A substitutional N impurity at the O site in cubic Y2O3 [Ia-3, no. 206] (net spin 2 μB at charge +3 and 1 μB at charge +2) was studied in DD-r²SCAN (remark: it has rearranged away from the named sites; one charge is never the lowest (negative U); such values missed their lab check), where its vertical transition energy for radiative electron capture, initial charge state +3 equals 3.54 eV and its vertical electron photoionization energy of the defect in charge state +2 equals 6.33 eV.
Within HISS, substitutional W in diamond (C) (net spin 2 μB at charge 0 and 1 μB at charge -1) (remark: such values missed their lab check) is found to have a vertical transition energy for radiative electron capture, initial charge state 0 of 1.18 eV, a vertical electron photoionization energy of the defect in charge state -1 of 1.23 eV, a vertical emission energy for radiative capture of a hole by the defect in charge state -1 of 4.79 eV and a vertical photoionisation energy for hole release from charge state 0 of 4.84 eV.
Within r2SCAN meta-GGA, the complex formed by a substitutional S impurity at the O site and a substitutional Zr impurity at the Si site in α-quartz SiO2 [P3_221, no. 154] (net spin 0 μB at charge +2 and 1 μB at charge +1, in a metastable form at charge +2) (remark: it has rearranged away from the named sites; such energies were too low in their lab check) is found to have a vertical transition energy for radiative electron capture, initial charge state +2 of 3.24 eV and a vertical photoionisation energy for hole release from charge state +2 of 3.37 eV.
Within HSE06 hybrid DFT, a substitutional Hg impurity at the Ge site in rutile GeO2 [P4_2/mnm, no. 136] (net spin 1 μB at charge +1 and 2 μB at charge 0) (remark: such energies were too low in their lab check) is found to have a vertical transition energy for radiative electron capture, initial charge state +1 of 2.27 eV and a vertical photoionisation energy for hole release from charge state +1 of 1.50 eV.
Within DD-r²SCAN, a substitutional Ag impurity at the In site in bixbyite In2O3 [Ia-3, no. 206] (on the In site with 6 O neighbours at a mean 2.18 Å, net spin 1 μB at charge +1 and 0 μB at charge 0, in a metastable form at charge 0) (remark: a lower electronic state was found; the host also self-traps holes; such values missed their lab check) is found to have a vertical emission energy for radiative capture of a hole by the defect in charge state 0 of 0.62 eV and a vertical photoionisation energy for hole release from charge state +1 of 2.43 eV.
Within HISS, a substitutional Zn impurity at the Zr site in baddeleyite (ZrO2) (net spin 2 μB at charge +2 and 1 μB at charge +1) (remark: the same atoms are lower as another defect; one charge is never the lowest (negative U); such values missed their lab check) is found to have a vertical transition energy for radiative electron capture, initial charge state +2 of 3.36 eV.
A substitutional Sn impurity at the Zn site in ZnTe [F-43m, no. 216] (net spin 0 μB at charge +2 and 1 μB at charge +1) was studied in HSE06 hybrid DFT (remark: such energies were too low in their lab check), where its vertical transition energy for radiative electron capture, initial charge state +2 equals 1.17 eV, its vertical electron photoionization energy of the defect in charge state +1 equals 1.83 eV, its vertical emission energy for radiative capture of a hole by the defect in charge state +1 equals 0.42 eV and its vertical photoionisation energy for hole release from charge state +2 equals 1.07 eV.
Within r2SCAN meta-GGA, Mg on Zn's site next to Zn on Ga's site in InGaZnO4 [P2/m] (with its cations ordered, net spin 1 μB at charge 0 and 0 μB at charge -1) (remark: such energies were too low in their lab check) is found to have a vertical transition energy for radiative electron capture, initial charge state 0 of 1.18 eV and a vertical photoionisation energy for hole release from charge state 0 of 0.61 eV.